Relaxed structures from a DFT study of Fe on B's site at the B core of the 30° Shockley partial in BAs (F-43m)

They can include metastable forms and reference structures, such as a clean host or a free molecule. Learned potentials proposed many of the starting structures, and made any amorphous part.

The defect in the dipole's cell (As288B287Fe, charge +1, net moment 2 μB), relaxed in r2SCAN:
576
Lattice="18.0959 -16.6167 0.8433 17.1672 16.6167 -0.6945 0 0 13.5337" pbc="T T T"
As 10.552 7.947 -0.266
B 12.527 8.631 -0.171
B 24.257 8.636 -0.209
As 12.543 10.715 -0.157
B 14.579 3.105 -0.052
As 14.527 5.176 -0.112
As 20.398 5.178 -0.085
B 16.482 5.865 -0.088
B 22.336 5.876 -0.13
As 16.463 7.937 -0.105
As 22.316 7.937 -0.144
B 18.418 8.625 -0.1
As 18.423 10.696 -0.081
B 14.519 11.398 -0.092
B 20.375 11.382 -0.098
As 18.511 2.413 -0.01
B 20.446 3.11 -0.033
As 14.566 13.475 -0.031
As 20.4 13.453 -0.045
B 16.541 14.167 0
As 16.667 -0.351 0.097
B 12.8 0.333 0.081
B 18.599 0.342 0.082
B 22.674 -2.403 0.242
As 10.906 -0.386 0.153
B 10.94 -2.471 0.256
As 24.71 -5.857 0.385
B 9.05 -5.301 0.4
As 9.052 -3.281 0.396
As 26.693 -3.029 0.426
As 7.089 -5.936 0.499
B 26.68 -5.14 0.475
B 5.174 -2.474 0.605
B 28.722 -2.432 0.694
As 5.224 -0.372 0.738
As 28.89 -0.364 0.825
B 3.34 0.352 0.822
As 34.757 -0.355 0.97
B 32.829 0.356 1.001
As 3.545 2.435 1.003
B 5.551 3.111 1.08
As 5.594 5.189 1.156
B 29.147 3.222 1.255
As 29.151 5.267 1.304
B 7.58 5.852 1.321
As 27.212 2.609 1.412
B 25.252 5.905 1.447
B 9.564 8.656 1.393
As 9.648 2.364 1.5
As 11.564 5.168 1.497
As 13.516 7.942 1.537
As 25.24 7.959 1.454
B 11.608 3.09 1.566
B 23.365 3.125 1.599
As 17.47 5.174 1.614
As 23.321 5.192 1.55
B 13.529 5.864 1.559
B 19.416 5.865 1.605
As 19.395 7.932 1.588
B 15.481 8.629 1.581
B 21.341 8.621 1.559
As 15.491 10.705 1.601
As 21.34 10.683 1.574
B 17.455 11.393 1.62
As 8.093 -0.564 1.746
As 15.576 2.412 1.666
As 21.438 2.42 1.66
B 17.521 3.104 1.667
As 17.495 13.466 1.678
B 19.453 14.162 1.672
As 15.79 -14.169 1.84
B 17.75 -13.472 1.837
As 13.749 -0.361 1.807
As 19.607 -0.349 1.776
B 9.904 0.313 1.81
B 15.68 0.341 1.777
B 21.543 0.35 1.754
As 17.798 -11.399 1.901
B 13.927 -10.684 1.946
B 19.762 -10.711 1.922
As 19.781 -8.634 1.95
B 15.871 -7.938 1.943
As 15.853 -5.872 1.934
B 17.8 -5.181 1.926
As 17.756 -3.112 1.879
B 13.84 -2.432 1.889
B 19.702 -2.419 1.88
As 25.505 -0.268 1.888
As 13.924 -8.624 1.971
B 21.747 -7.948 1.994
As 21.742 -5.866 1.98
B 11.946 -5.21 1.99
B 23.71 -5.17 2.045
As 11.914 -3.142 1.95
As 23.682 -3.08 1.981
As 25.693 -8.665 2.142
B 10.023 -7.979 2.076
As 10.015 -5.929 2.084
B 8.068 -2.57 2.078
B 25.663 -2.36 2.059
As 27.671 -5.861 2.211
B 6.116 -5.254 2.212
As 6.128 -3.202 2.248
B 29.654 -5.198 2.364
As 29.692 -3.113 2.421
B 6.344 0.316 2.407
B 31.683 -2.437 2.508
As 2.379 -0.361 2.495
B 0.46 0.351 2.538
Fe 27.632 0.606 2.468
As 31.802 -0.344 2.661
B 29.872 0.382 2.708
As 6.555 2.385 2.765
As 30.058 2.484 2.917
B 28.17 5.92 3.029
B 8.577 3.027 3.094
B 26.212 3.238 3.14
As 8.578 5.136 3.058
As 26.213 5.271 3.131
As 10.552 7.948 3.119
B 10.554 5.85 3.152
As 22.319 7.936 3.238
B 12.526 8.635 3.212
B 24.264 8.627 3.172
As 12.539 10.722 3.229
As 12.621 2.401 3.308
As 24.321 2.449 3.303
B 14.574 3.101 3.333
B 20.451 3.108 3.347
As 14.525 5.174 3.272
As 20.402 5.177 3.296
B 16.481 5.864 3.294
B 22.342 5.873 3.252
As 16.463 7.937 3.276
B 18.419 8.625 3.282
As 18.426 10.697 3.3
B 14.514 11.402 3.291
B 20.381 11.385 3.283
As 20.415 13.458 3.333
As 18.516 2.413 3.371
As 14.555 13.48 3.355
B 16.53 14.169 3.382
As 18.701 -14.175 3.516
B 20.677 -13.477 3.544
As 16.683 -0.351 3.474
As 22.471 -0.339 3.49
B 12.742 0.332 3.484
B 18.616 0.343 3.458
B 24.362 0.361 3.459
B 14.847 -13.462 3.561
As 14.877 -11.391 3.622
As 20.732 -11.404 3.614
B 16.83 -10.705 3.604
As 16.842 -8.634 3.631
B 18.797 -7.946 3.637
As 18.784 -5.874 3.627
B 14.87 -5.189 3.626
As 14.828 -3.12 3.582
As 20.695 -3.114 3.599
B 10.926 -2.459 3.643
B 16.765 -2.422 3.558
B 22.644 -2.409 3.627
As 10.81 -0.394 3.557
B 22.709 -10.725 3.678
As 11.003 -8.648 3.742
As 22.731 -8.642 3.703
B 12.945 -7.949 3.677
As 12.931 -5.887 3.67
B 20.739 -5.186 3.652
B 24.705 -7.958 3.8
As 24.709 -5.862 3.771
B 9.027 -5.238 3.789
As 9.014 -3.171 3.788
As 26.688 -3.05 3.823
As 7.088 -5.932 3.881
B 26.684 -5.152 3.865
B 5.204 -2.479 3.984
B 28.714 -2.427 4.123
As 5.34 -0.392 4.094
B 3.411 0.342 4.173
As 34.722 -0.353 4.351
B 32.784 0.36 4.395
As 3.559 2.428 4.376
As 28.921 -0.365 4.453
B 27.114 0.526 4.476
B 5.558 3.104 4.452
As 5.598 5.186 4.534
B 29.121 3.197 4.655
As 29.137 5.245 4.698
B 7.582 5.85 4.702
As 27.193 2.529 4.791
As 25.239 7.96 4.849
B 9.565 8.655 4.778
As 9.623 2.354 4.889
As 11.559 5.162 4.881
As 23.315 5.196 4.942
B 13.526 5.86 4.941
B 25.247 5.909 4.857
As 13.515 7.939 4.919
B 21.34 8.619 4.941
As 15.58 2.411 5.046
B 11.596 3.081 4.952
B 17.522 3.104 5.048
B 23.35 3.131 4.995
As 17.47 5.174 4.995
B 19.416 5.864 4.986
As 19.394 7.931 4.97
B 15.481 8.627 4.961
As 15.494 10.703 4.98
As 21.337 10.68 4.958
B 17.458 11.392 4.999
B 19.46 14.162 5.046
B 15.69 0.341 5.147
As 21.426 2.421 5.053
As 17.5 13.466 5.053
As 15.777 -14.17 5.233
B 17.742 -13.473 5.224
As 13.766 -0.361 5.171
As 19.584 -0.35 5.18
As 25.42 -0.321 5.151
B 9.799 0.3 5.248
B 21.505 0.349 5.165
As 17.793 -11.4 5.287
B 13.914 -10.694 5.334
B 19.757 -10.711 5.306
As 19.777 -8.637 5.334
B 15.866 -7.943 5.328
As 15.85 -5.875 5.32
B 17.796 -5.185 5.311
As 11.918 -3.143 5.326
As 17.75 -3.115 5.265
B 13.843 -2.432 5.266
B 19.694 -2.422 5.268
As 13.919 -8.632 5.357
B 10.022 -7.98 5.449
B 21.742 -7.951 5.379
As 10.017 -5.932 5.447
As 21.736 -5.873 5.364
B 11.947 -5.21 5.368
B 23.7 -5.178 5.427
As 23.665 -3.099 5.364
B 25.628 -2.376 5.425
As 25.694 -8.666 5.526
B 8.043 -2.563 5.544
As 27.673 -5.863 5.601
B 6.111 -5.26 5.599
As 6.115 -3.211 5.646
B 29.656 -5.199 5.758
As 29.694 -3.117 5.835
As 2.406 -0.361 5.847
B 6.234 0.334 5.845
B 31.687 -2.435 5.903
As 8.035 -0.559 5.908
B 0.483 0.352 5.892
As 31.807 -0.342 6.09
B 29.877 0.408 6.205
As 6.53 2.396 6.159
As 30.038 2.481 6.318
As 8.573 5.137 6.444
B 28.167 5.918 6.42
B 8.568 3.032 6.481
As 26.229 5.222 6.525
B 10.553 5.848 6.537
As 10.554 7.945 6.502
B 26.24 3.153 6.552
B 22.334 5.877 6.638
As 22.316 7.938 6.622
B 12.529 8.629 6.595
B 24.256 8.636 6.555
As 12.548 10.712 6.611
As 12.63 2.402 6.687
As 24.331 2.443 6.685
B 14.58 3.104 6.714
B 20.442 3.111 6.735
As 14.528 5.175 6.654
As 20.396 5.178 6.681
B 16.483 5.865 6.677
As 16.464 7.936 6.659
B 18.419 8.624 6.665
As 18.424 10.695 6.683
B 14.523 11.395 6.672
B 20.376 11.382 6.666
As 14.574 13.471 6.734
As 20.401 13.454 6.717
B 12.801 0.332 6.848
B 24.454 0.376 6.829
As 18.508 2.413 6.757
B 16.548 14.167 6.761
As 18.71 -14.175 6.892
B 20.685 -13.479 6.92
B 16.758 -2.423 6.944
As 10.907 -0.386 6.92
As 16.663 -0.352 6.864
As 22.523 -0.341 6.865
B 18.591 0.342 6.85
B 14.83 -13.462 6.953
As 14.873 -11.393 7.009
As 20.735 -11.406 6.993
B 16.827 -10.706 6.989
As 16.841 -8.635 7.015
B 18.796 -7.946 7.021
As 18.784 -5.874 7.011
B 14.865 -5.188 7.011
B 20.739 -5.185 7.036
As 14.823 -3.12 6.967
As 20.695 -3.112 6.983
B 10.94 -2.471 7.023
B 22.646 -2.413 7.012
B 22.712 -10.728 7.06
As 10.996 -8.644 7.128
As 22.732 -8.644 7.085
B 12.94 -7.95 7.062
As 12.925 -5.887 7.055
B 24.706 -7.957 7.184
As 24.708 -5.86 7.155
B 9.05 -5.301 7.166
B 26.681 -5.14 7.247
As 9.052 -3.281 7.162
As 26.683 -3.029 7.208
As 7.089 -5.936 7.262
B 5.174 -2.474 7.368
B 28.706 -2.378 7.524
As 5.225 -0.372 7.498
B 3.342 0.353 7.579
As 34.779 -0.355 7.72
B 32.867 0.357 7.762
As 3.547 2.435 7.766
B 5.552 3.111 7.845
As 28.851 -0.294 7.898
As 5.595 5.189 7.923
B 29.112 3.194 8.059
As 29.138 5.242 8.087
B 7.581 5.852 8.088
B 25.243 5.926 8.222
As 25.235 7.97 8.222
B 9.567 8.655 8.159
As 9.649 2.364 8.266
As 27.179 2.53 8.262
B 11.609 3.089 8.333
As 11.565 5.167 8.263
As 23.316 5.199 8.32
B 13.531 5.861 8.325
As 13.519 7.938 8.302
B 15.483 8.626 8.346
B 21.34 8.622 8.325
As 21.339 10.684 8.34
As 15.576 2.412 8.434
As 21.428 2.422 8.432
B 17.52 3.105 8.435
B 23.351 3.133 8.375
As 17.469 5.175 8.381
B 19.416 5.866 8.372
As 19.394 7.933 8.355
As 15.497 10.701 8.365
B 17.459 11.391 8.385
As 17.502 13.465 8.441
B 19.459 14.161 8.435
As 8.092 -0.563 8.51
B 15.681 0.342 8.547
B 21.519 0.35 8.534
As 15.798 -14.17 8.608
B 17.754 -13.471 8.602
As 17.752 -3.114 8.648
As 13.75 -0.361 8.576
As 19.593 -0.349 8.551
As 25.389 -0.297 8.569
B 9.903 0.313 8.577
As 17.8 -11.399 8.668
B 13.914 -10.692 8.72
B 19.762 -10.711 8.688
As 13.92 -8.631 8.741
As 19.779 -8.636 8.716
B 15.866 -7.942 8.711
As 15.851 -5.875 8.702
As 21.736 -5.873 8.747
B 17.797 -5.184 8.694
As 11.914 -3.141 8.717
As 23.665 -3.097 8.749
B 13.84 -2.431 8.656
B 19.695 -2.421 8.651
B 10.02 -7.975 8.845
B 21.744 -7.951 8.761
B 11.945 -5.208 8.757
B 23.699 -5.176 8.812
B 8.068 -2.569 8.843
B 25.619 -2.362 8.809
As 25.695 -8.665 8.909
As 10.015 -5.926 8.851
B 27.167 0.575 8.94
As 27.679 -5.861 8.978
B 6.116 -5.253 8.978
As 6.127 -3.201 9.013
B 29.666 -5.2 9.131
As 29.712 -3.119 9.194
B 6.342 0.316 9.172
B 31.715 -2.442 9.274
As 2.393 -0.361 9.254
B 0.483 0.352 9.295
As 31.919 -0.355 9.432
B 30.045 0.354 9.492
As 6.554 2.384 9.532
As 30.09 2.457 9.678
As 8.578 5.136 9.825
B 28.168 5.93 9.8
B 8.577 3.026 9.861
B 26.209 3.293 9.911
As 26.207 5.298 9.901
B 10.554 5.849 9.919
As 10.554 7.946 9.885
B 24.261 8.635 9.94
As 14.525 5.174 10.039
B 22.339 5.878 10.021
As 16.464 7.937 10.044
As 22.318 7.94 10.006
B 12.53 8.628 9.976
As 12.549 10.709 9.99
As 12.62 2.401 10.075
As 18.515 2.414 10.142
As 24.329 2.46 10.065
B 14.574 3.102 10.101
B 20.449 3.11 10.119
As 20.4 5.178 10.065
B 16.481 5.864 10.062
B 18.419 8.626 10.05
As 18.427 10.697 10.068
B 14.523 11.393 10.057
B 20.381 11.386 10.051
As 14.575 13.468 10.118
As 20.415 13.458 10.101
B 16.547 14.166 10.148
As 16.684 -0.35 10.247
B 18.618 0.344 10.234
B 24.372 0.371 10.21
As 18.71 -14.174 10.28
B 14.856 -13.459 10.327
B 20.682 -13.476 10.309
B 16.765 -2.421 10.328
As 10.809 -0.393 10.324
As 22.485 -0.336 10.259
B 12.742 0.333 10.252
As 14.884 -11.39 10.387
As 20.735 -11.403 10.38
B 16.834 -10.702 10.37
B 22.711 -10.723 10.445
As 16.844 -8.632 10.397
B 12.945 -7.945 10.444
B 18.798 -7.944 10.404
As 12.932 -5.885 10.437
As 18.785 -5.873 10.395
B 14.871 -5.187 10.394
B 20.74 -5.184 10.419
As 14.829 -3.119 10.351
As 20.697 -3.112 10.368
B 10.926 -2.457 10.41
B 22.645 -2.407 10.396
As 11.005 -8.643 10.509
As 22.734 -8.64 10.469
As 24.714 -5.857 10.535
B 24.708 -7.954 10.566
As 7.086 -5.927 10.649
B 9.025 -5.234 10.556
B 26.691 -5.141 10.622
As 9.013 -3.168 10.555
As 26.707 -3.034 10.574
B 5.204 -2.479 10.752
B 27.249 0.565 10.769
B 28.746 -2.4 10.875
As 5.339 -0.392 10.864
B 3.411 0.342 10.943
As 34.776 -0.356 11.118
As 29.023 -0.321 11.12
As 3.559 2.429 11.144
B 32.873 0.355 11.151
B 5.558 3.104 11.219
As 5.599 5.187 11.301
B 29.145 3.199 11.398
As 27.227 2.52 11.475
As 29.152 5.246 11.454
B 7.583 5.851 11.469
B 9.565 8.657 11.543
As 11.558 5.163 11.649
B 25.244 5.927 11.618
As 25.237 7.972 11.619
As 9.622 2.354 11.656
B 11.595 3.081 11.719
As 23.318 5.2 11.708
B 13.526 5.86 11.71
As 13.516 7.938 11.687
As 19.393 7.932 11.739
B 15.482 8.626 11.731
B 21.339 8.62 11.71
As 21.336 10.681 11.727
As 25.558 -0.276 11.826
As 15.579 2.412 11.815
As 21.435 2.422 11.821
B 17.522 3.105 11.817
B 23.357 3.133 11.757
As 17.47 5.175 11.764
B 19.416 5.865 11.755
As 15.495 10.702 11.75
B 17.458 11.392 11.77
As 17.501 13.466 11.825
B 19.461 14.161 11.818
As 13.766 -0.36 11.939
B 15.69 0.342 11.916
B 21.538 0.352 11.94
As 15.802 -14.17 11.992
B 17.755 -13.468 11.989
As 17.755 -3.111 12.034
B 13.843 -2.431 12.034
B 19.701 -2.418 12.038
As 19.605 -0.347 11.954
B 9.797 0.3 12.015
As 17.801 -11.396 12.052
B 13.923 -10.687 12.096
B 19.763 -10.707 12.072
As 13.925 -8.627 12.122
As 19.782 -8.632 12.1
B 15.87 -7.938 12.094
B 21.747 -7.945 12.145
As 15.853 -5.872 12.087
As 21.744 -5.865 12.129
B 11.948 -5.208 12.134
B 17.8 -5.181 12.078
As 11.918 -3.142 12.093
As 23.689 -3.081 12.124
B 10.022 -7.974 12.213
As 10.017 -5.927 12.214
B 23.71 -5.166 12.191
B 25.657 -2.347 12.169
As 25.695 -8.665 12.291
B 8.042 -2.562 12.313
As 27.675 -5.859 12.361
B 6.111 -5.259 12.369
As 6.114 -3.21 12.415
B 29.665 -5.211 12.51
As 29.714 -3.137 12.563
As 2.409 -0.361 12.627
B 6.232 0.334 12.615
B 31.706 -2.441 12.656
As 8.034 -0.559 12.678
B 0.488 0.351 12.674
As 31.879 -0.349 12.809
B 29.979 0.381 12.839
As 6.528 2.396 12.927
As 30.066 2.469 13.053
B 8.567 3.032 13.249
B 26.266 3.143 13.243
As 8.573 5.138 13.211
B 28.177 5.924 13.171
As 26.241 5.227 13.267
B 10.552 5.85 13.304
As 24.358 2.445 13.437
As 12.629 2.402 13.454
As 22.604 -0.333 13.633
B 24.587 0.392 13.584
As 18.712 -14.175 13.662
B 14.844 -13.46 13.708
B 20.686 -13.479 13.69
As 14.824 -3.118 13.734
As 20.712 -3.102 13.749
B 16.76 -2.422 13.71
As 14.882 -11.389 13.768
As 20.737 -11.405 13.761
B 16.834 -10.702 13.754
B 22.713 -10.727 13.827
As 16.846 -8.63 13.781
B 12.944 -7.947 13.826
B 18.801 -7.941 13.787
As 12.927 -5.884 13.82
As 18.791 -5.868 13.778
B 14.867 -5.186 13.777
B 20.749 -5.177 13.802
As 10.999 -8.638 13.888
As 22.734 -8.642 13.851
B 24.706 -7.956 13.95
